DFT results

- rock-salt lanthanum arsenide: r²SCAN+rVV10 bulk modulus 72 GPa; vs expt.: bulk modulus = 92 GPa
- Tl₅SbO₅ in Cmc2₁, #36: r2SCAN meta-GGA energy of formation -1.0 eV/atom
- zinc antimonite (ZnSb₂O₄) in P4₂/mbc, #135: AMSET without the carriers' screening of phonons (r²SCAN's bands fitted to HSE06's, with spin-orbit coupling) share of polar phonons in the pure crystal's scattering of electrons at 900 K 95 %, ratio of the best axis's peak power factor with electrons at 900 K by AMSET to the worst axis's at that doping 11.6, peak power factor with electrons at 900 K by AMSET along the best axis 11.8 μW/(cm K²), conductivity with 10¹⁹ electrons per cm³ at 900 K by AMSET 2 S/cm, mobility with 10¹⁹ electrons per cm³ at 900 K by AMSET 1 cm²/(V s)
- Sn₃Se₄ in R-3m, #166: DFT (PBEsol) logarithmic mean energy of the phonons that couple 8.7 meV, London penetration depth without defects 79 nm, coherence length without defects 312 nm, spread of the superconducting gap over the Fermi surface 50 %, product of λ and the phonons' mean square energy 77 meV²
- AlB2-type VB2 in P6/mmm: phonons alone in r²SCAN, at 300 K mean free path of electrons at 300 K in r2SCAN, with any correction for spin-orbit coupling 9.6 nm, phonon-limited resistivity at 300 K 8.04 μΩ cm; vs expt.: resistivity = 16 μΩ cm
- Ni3GeS in Pmc21: r²SCAN+rVV10 net moment 0.0 μB/atom
- Sc₄Mg₃Zn in P4/mmm, #123: DFT (PBEsol) net moment 0.0 μB/atom
- LiBa₂Al(CN₂)₄ in P2₁2₁2₁, #19: r²SCAN+rVV10 shear modulus 20 GPa, Young's modulus 53 GPa